formula; space group; case; method; remark; lowest zone-center optical phonon frequency (negative if imaginary) [1/cm]
HfTaGe; I4/mmm; -; PET-OMat-S (machine-learned potential); -; 83.46
TiPd2Cu4; C2/m; -; PET-MAD-S 1.6 (machine-learned potential); -; 106.3
C2H7ClN4O5; P21/c; under an applied pressure of 6 GPa; rVV10; -; 71.73
Ca2Zn2GeSn; P-6m2; -; HSE06; -; 13.35
Cr3Mo5; Im-3m; -; SevenNet-l3i5 (machine-learned potential); -; 60.34
Ir3AgCu4; Pmm2; -; SevenNet-l3i5 (machine-learned potential); -; 64.97
Co2Ag3Cu3; Amm2; -; MACE-MPA-0 (machine-learned potential); -; 70.86
ZnHgSSe; P3m1; (10-10)-plane biaxial strain: -4.5%; Stillinger-Weber (force field); -; 66.25
AgCuCoSn; Pmmm; +4.5% shear strain between [010] and [100]; SG4; -; 80.91
Ca2Hf2S3O3; Fmm2; -; PET-OMat-S (machine-learned potential); -; -91.25
SrCaSn4O10; P1; -; rigid-ion Morse (force field); -; 70.63
SrPd2In; P63/mmc; -; SevenNet-l3i5 (machine-learned potential); -; 34.85
FePdAl2; P4/mmm; -; SevenNet-0 (machine-learned potential); -; 118.5
InGaBi2; C2/m; -; PET-MAD-S 1.6 (machine-learned potential); -; 25.27
CrMg2AuN; P4/mmm; -; PET-OMat-S (machine-learned potential); not the ground state; 80.97
CsCl-type RuGa; -; ε_biax = +1.5% in the (001) plane, all other strains zero; PET-OMAD-S (machine-learned potential); -; 203.7
La2RhPdB2N2; P-4m2; -; HSE12; -; 114.1
KBiZr2O6; R3; -; MACE-MPA-0 (machine-learned potential); -; 84.72
Tl2TeCl4I2; I4/m; -; PET-OMat-S (machine-learned potential); -; 15.88
PdTa2O6; P42/mnm; -; PET-OMat-S (machine-learned potential); -; 48.92
C6H2F4 (tetrafluorobenzene); P21/c; under an applied pressure of 2 GPa; rVV10; -; 45.01
V4Co5Sb5; I-4; -; PET-OMat-S (machine-learned potential); -; 94.79
Pb2Sn2MgCdS6; C2; -; PET-OMAD-S (machine-learned potential); -; -56.60
Y3ScGeBiS2; Pm; -; HSE06; -; 80.15
C8H28F6N2O4V2; P-1; under an applied pressure of 2 GPa; PET-OMat-S+D3(BJ) (machine-learned potential); -; 50.16
PtPd2NiGe4; Pm; -; PET-OMat-S (machine-learned potential); -; 69.57
SrPdBi2O6; R3; -; MACE-MPA-0 (machine-learned potential); -; 75.55
C14H9I; Pnma; -; rVV10; -; 19.32
Co10CuPd; Cm; -; EAM (force field); -; 88.63
galena (lead sulfide); Fm-3m; ε_biax = +1% in the (110) plane, all other strains zero; r²SCAN; -; -28.94
CoCuAs; F-43m; -; GGA-PBEsol; -; 191.4
Co4PdRu3; P-6m2; -; MACE-MPA-0 (machine-learned potential); not the ground state; 93.10